NbTa3Ti4Ga4O24 (Pm) by r²SCAN+rVV10 => magnetization M 0.00 μB/atom
Mg3SiB2O12C2 (R-3) by r²SCAN+rVV10 => magnetization M 0.00 μB/atom
Cu2CaSi (P63/mmc) by DFT (r2SCAN) => magnetization M 0.00 μB/atom
Al2Ru3Mg3B16 (P-62m) by r²SCAN+rVV10 => magnetization M 0.00 μB/atom
CaCuVO5H (P212121) by DFT (r2SCAN) (remark: the magnetic order is undecided) => magnetization M 0.11 μB/atom
NaNpSbO6 (P312) by DFT (r2SCAN) (remark: the magnetic order is undecided) => magnetization M 0.11 μB/atom
PaCsO3 (R-3) by hybrid DFT (HSE06) => magnetization M 0.00 μB/atom
In4AgRh3 (Im-3m) by r²SCAN+rVV10 => magnetization M 0.00 μB/atom
WAl2O6 (P6/mcc) by r²SCAN0 => magnetization M 0.00 μB/atom
B2OS2 (Cmc21) by hybrid DFT (HSE06) => magnetization M 0.00 μB/atom
CrVO4H2 (Pm) by r²SCAN+rVV10 => magnetization M 0.00 μB/atom
SnMg2As2Se (I-4m2) by DFT (r2SCAN) => magnetization M 0.00 μB/atom
Ag6Al7O12 (P-31m) by DFT (r2SCAN) => magnetization M 0.00 μB/atom
RbSbS2 (Cc) by r²SCAN+rVV10 => magnetization M 0.00 μB/atom
Zr4Hf8CaLi3N16 (I4/mmm) by DFT (r2SCAN) => magnetization M 0.00 μB/atom
NdCsO2 (P63/mmc) by r²SCAN+rVV10 (remark: 4f moments left out) => magnetization M 0.00 μB/atom
Sn4Si2TeSeS6 (P1) by r²SCAN+rVV10 => magnetization M 0.00 μB/atom
IrYN2 (R-3m) by DFT (r2SCAN) => magnetization M 0.00 μB/atom
wurtzite-derived Mg2SbN3 (Cmc21) by rev-vdW-DF2 => magnetization M 0.00 μB/atom
Al2InSb3 (Imm2) by r²SCAN+rVV10 => magnetization M 0.00 μB/atom
PtHo2SrO5 (P4/mbm) by DFT (r2SCAN) (remark: 4f moments left out) => magnetization M 0.00 μB/atom
MnScN2 (C2/m) by DFT (r2SCAN) (remark: the magnetic order is undecided) => magnetization M 0.00 μB/atom
Ru2La3P2O4 (I4/mmm) by DFT (r2SCAN) => magnetization M 0.00 μB/atom
Al4In5P9 (I-4m2) by r²SCAN+rVV10 => magnetization M 0.00 μB/atom